Computed values

rhombohedral Ca₃Ni₇Pt₂ in R3̄m, #166 by r2SCAN -> field gradient Vzz (Pt) -8.07 ×10²¹ V/m², field gradient's asymmetry (Pt) 0.00
Na2Ca2Ta3O10 in I4/mmm by r2SCAN -> universal anisotropy index 2.5
NaBr2Cl6 in C2/c by r2SCAN+rVV10 -> formation energy -0.52 eV per atom
trigonal WMoTe₃Se in P3m1, #156 by r2SCAN+rVV10 and r2SCAN -> hole polaron mass 0.75 m_e